Calculated properties

r2SCAN+rVV10 run on GdYBi22As8Te24 in P1 finished: theoretical density = 7.60 g/cc, energy relative to competing phases = 89 meV per atom, cohesive energy E_c = 2.91 eV atom⁻¹
r2SCAN+rVV10 run on KBa2Ge3SbSe in Fmm2 finished: theoretical density = 4.79 g/cc, cohesive energy E_c = 3.83 eV atom⁻¹
r2SCAN run on CaGa2O4 in Pna21 finished: theoretical density = 4.43 g/cc, energy relative to competing phases = -2 meV per atom, cohesive energy E_c = 5.16 eV atom⁻¹
r2SCAN run on AlRhF6 in R32 finished: theoretical density = 4.56 g/cc, energy relative to competing phases = 27 meV per atom, cohesive energy E_c = 4.60 eV atom⁻¹
r2SCAN run on Nb2GeB2 in Pmmn finished: theoretical density = 7.70 g/cc, energy relative to competing phases = 80 meV per atom, cohesive energy E_c = 6.43 eV atom⁻¹, DOS at E_F = 0.22 per eV per atom
r2SCAN run on CsTa35Nb20Bi10 in P4/m finished: theoretical density = 11.64 g/cc, energy relative to competing phases = 31 meV per atom, cohesive energy E_c = 6.55 eV atom⁻¹, DOS at E_F = 1.07 per eV per atom
r2SCAN run on ZrOS in P213 finished: theoretical density = 4.94 g/cc, energy relative to competing phases = -30 meV per atom, cohesive energy E_c = 6.63 eV atom⁻¹ [measured: density 4.87 g/cm³ (cubic)]
PBEsol run on PbCu16Be7Ge8Te32 in P-4 finished: theoretical density = 6.03 g/cc, energy relative to competing phases = 42 meV per atom, DOS at E_F = 0.14 per eV per atom
r2SCAN run on BaVO2(AsO4) in P21/c finished: theoretical density = 4.56 g/cc, energy relative to competing phases = -14 meV per atom, cohesive energy E_c = 5.35 eV atom⁻¹
r2SCAN run on CoNi7 in P21/m finished: theoretical density = 9.19 g/cc, energy relative to competing phases = 36 meV per atom, cohesive energy E_c = 4.63 eV atom⁻¹, DOS at E_F = 1.07 per eV per atom
r2SCAN run on LiZrPtIn in F-43m finished: theoretical density = 9.83 g/cc, energy relative to competing phases = -74 meV per atom, cohesive energy E_c = 4.71 eV atom⁻¹
r2SCAN run on Ni2IrPd7 in P4/mmm finished: theoretical density = 12.48 g/cc, energy relative to competing phases = 31 meV per atom, cohesive energy E_c = 4.50 eV atom⁻¹, DOS at E_F = 1.26 per eV per atom
r2SCAN run on La2Si2O7 in P21/m finished: theoretical density = 4.55 g/cc, energy relative to competing phases = 23 meV per atom, cohesive energy E_c = 6.84 eV atom⁻¹ [measured: La2Si2O7 (type G (pseudo-orthorhombic, P21/n), P21/c): density 4.71 g/cm³ (powder, X-ray density)]
vdW-DF3-opt2 run on Li2(NH3)Te in P3m1 finished: theoretical density = 2.34 g/cc, energy relative to competing phases = 25 meV per atom
r2SCAN+rVV10 run on CuAlSn2P4 in Pmn21 finished: theoretical density = 4.30 g/cc, energy relative to competing phases = 10 meV per atom, cohesive energy E_c = 3.89 eV atom⁻¹
r2SCAN run on Li2Ag11Te2 in P-3 finished: theoretical density = 7.89 g/cc, cohesive energy E_c = 2.76 eV atom⁻¹, DOS at E_F = 0.27 per eV per atom
r2SCAN run on ZrGaGe2 in Cmcm finished: theoretical density = 6.96 g/cc, cohesive energy E_c = 4.52 eV atom⁻¹, DOS at E_F = 0.316 per eV per atom
PBEsol run on ordered Hf0.5Zr0.5Ni3 in Fm-3m finished: theoretical density = 10.28 g/cc, energy relative to competing phases = 39 meV per atom, DOS at E_F = 0.34 per eV per atom
r2SCAN run on Ni3Zn3Pb in Cmcm finished: theoretical density = 9.55 g/cc, energy relative to competing phases = 76 meV per atom, cohesive energy E_c = 3.15 eV atom⁻¹, DOS at E_F = 0.35 per eV per atom
r2SCAN+D4 run on AgCuSb2S4 in C2/c finished: theoretical density = 5.00 g/cc, energy relative to competing phases = 31 meV per atom
r2SCAN run on Ti2TaO2N in Amm2 finished: theoretical density = 8.43 g/cc, energy relative to competing phases = 60 meV per atom, cohesive energy E_c = 6.94 eV atom⁻¹, DOS at E_F = 0.10 per eV per atom
r2SCAN run on HfTiW4Au2 in Pmma finished: theoretical density = 16.78 g/cc, energy relative to competing phases = 61 meV per atom, cohesive energy E_c = 6.44 eV atom⁻¹, DOS at E_F = 0.34 per eV per atom
r2SCAN run on Tc3Ge in P63/mmc finished: theoretical density = 10.70 g/cc, energy relative to competing phases = 155 meV per atom, cohesive energy E_c = 5.61 eV atom⁻¹, DOS at E_F = 1.09 per eV per atom
HSE06 run on Ba2TbGaSe5 in Cmc21 finished: theoretical density = 5.56 g/cc, energy relative to competing phases = 9 meV per atom